AlHgSCl [P3m1, trigonal], (11-20) surface plane, 5.4 Å film; HSE06; mean distance to the nearest neighbour: 2.415 Å; distance between the film's outermost nuclei: 6.338 Å; shortest distance between two atoms: 2.084 Å
TiHf2O6 [P4_2/mnm, tetragonal], (001) surface plane, 9.4 Å film; HSE06; mean distance to the nearest neighbour: 1.902 Å; distance between the film's outermost nuclei: 7.835 Å; shortest distance between two atoms: 1.824 Å
Nb2CoAl3 [P63/mmc], (10-10) surface, 8.9 Å film; r2SCAN; mean distance to the nearest neighbour: 2.559 Å; distance between the film's outermost nuclei: 7.476 Å; shortest distance between two atoms: 2.403 Å
RaLi2SiS4 [I-42m, tetragonal], (100) surface plane, 13.2 Å film; r2SCAN; mean distance to the nearest neighbour: 2.354 Å; distance between the film's outermost nuclei: 12.53 Å; shortest distance between two atoms: 2.103 Å
Mo2TaS3Se3 [Cm, monoclinic], sheet, 1 layer; r2SCAN+D3(BJ); mean distance to the nearest neighbour: 2.461 Å; height between the outermost atoms: 3.381 Å; lattice constant a: 3.307 Å; lattice constant b: 17.13 Å
RhTi2S4 [C2/m, monoclinic], (110) surface plane, 9.7 Å film; r2SCAN; mean distance to the nearest neighbour: 2.345 Å; distance between the film's outermost nuclei: 9.111 Å; shortest distance between two atoms: 2.272 Å
SrCaPtAl [R3m], (11-20) surface, 12.9 Å film; r2SCAN; mean distance to the nearest neighbour: 2.757 Å; distance between the film's outermost nuclei: 11.10 Å; shortest distance between two atoms: 2.394 Å
Ga2In2N3As [R3m, rhombohedral], (11-20) surface plane, 8.9 Å film; r2SCAN; mean distance to the nearest neighbour: 2.025 Å; distance between the film's outermost nuclei: 8.629 Å; shortest distance between two atoms: 1.843 Å
MgB4 [Pnma, orthorhombic], (001) surface plane, 14.8 Å film; r2SCAN; mean distance to the nearest neighbour: 1.821 Å; distance between the film's outermost nuclei: 13.35 Å; shortest distance between two atoms: 1.624 Å
Tl5Br4I [C2/m], (100) surface, 13.5 Å film; HSE06; mean distance to the nearest neighbour: 3.186 Å; distance between the film's outermost nuclei: 12.21 Å; shortest distance between two atoms: 3.061 Å
NiTaGe [Pnma, orthorhombic], (100) surface plane, 6.2 Å film; r2SCAN; mean distance to the nearest neighbour: 2.413 Å; distance between the film's outermost nuclei: 5.932 Å; shortest distance between two atoms: 2.272 Å
YS2 [C2/m, monoclinic], (010) surface plane, 6.4 Å film; HSE06; mean distance to the nearest neighbour: 2.473 Å; distance between the film's outermost nuclei: 4.489 Å; shortest distance between two atoms: 2.051 Å
SnGe3Se3Te [Cm], (010) surface, 8.1 Å film; r2SCAN; mean distance to the nearest neighbour: 2.582 Å; distance between the film's outermost nuclei: 6.209 Å; shortest distance between two atoms: 2.404 Å
Al2Cu3Au [I4_1/amd, tetragonal], (001) surface plane, 23.0 Å film; r2SCAN; mean distance to the nearest neighbour: 2.611 Å; distance between the film's outermost nuclei: 21.19 Å; shortest distance between two atoms: 2.520 Å
ZnPd2Sc3, (110) film, about 9 Å thick, with Ni for the outermost Pd; PBEsol; mean distance to the nearest neighbour: 2.654 Å; height between the outermost atoms: 6.985 Å; distance from a replaced site to the nearest atom of the rest of the film: 2.499 Å
La4CaN4 [I4/m, tetragonal], (001) surface plane, 5.3 Å film; r2SCAN; mean distance to the nearest neighbour: 2.326 Å; distance between the film's outermost nuclei: 2.672 Å; shortest distance between two atoms: 2.300 Å